Simulation summary

Calculations on Pb3Bi2S6 (space group Cmcm) with PBE0 (remark: it relaxed far from the starting structure) yield a formation energy per atom of -0.47 eV/atom.

Calculations on D022 TaAl3 with r²SCAN+D4 yield a formation energy per atom of -0.37 eV/atom. As measured, TaAl3 (I4/mmm) has a formation enthalpy of -95.3 kJ/mol, or -0.247 eV/atom (298 K, Knudsen effusion mass spectrometry).

Calculations on NaCl-type ThC with vdW-DF-cx yield a formation energy per atom of -0.36 eV/atom. As measured, ThC (Fm-3m) has a formation enthalpy of -125 kJ/mol (NaCl type).

Calculations on β-MnS (space group F-43m) with r2SCAN yield a formation energy per atom of -1.12 eV/atom. When it is measured, the formation enthalpy is -47.6 kcal/mol (β, sphalerite, 298 K).

Calculations on orthorhombic Cr3C2 with r²SCAN+D4 yield a formation energy per atom of -0.03 eV/atom. When it is measured, the formation enthalpy is -21.01 kcal/mol (orthorhombic).

With revPBE, we obtain for CsSc(SeO3)2 (space group #62) (remark: it relaxed far from the starting structure) a formation energy per atom of -1.62 eV/atom.

Calculations on Ba2YCu4O8 (space group #65) with LAK yield a formation energy per atom of -1.95 eV/atom.

Calculations on Rb4Ge(P2Se6)2 (space group Pca21) with PBEsol yield a formation energy per atom of -0.53 eV/atom.